Task: estimate the r2SCAN+rVV10 result for C10H13NO6 (P1, No. 1).
Answer: mean electron effective mass 9.90 m_e

Task: estimate the r2SCAN+rVV10 result for C10H8N2Se (P-1, No. 2).
Answer: mean electron effective mass 2.60 m_e